Q: What does MS-B86bl give for GaInBaO4 in Imma (remark: doubtful: the cell and its end members may not have kept one structure)?
A: The energy of mixing from BaIn2O4 and BaGa2O4 in the Fd-3m structure is 2.775 meV/atom.

Task: estimate the r2SCAN result for a BiTlLiCs(11-20) slab in R3m (d_slab = 4.9 Å).
Answer: surface energy 0.28 J/m2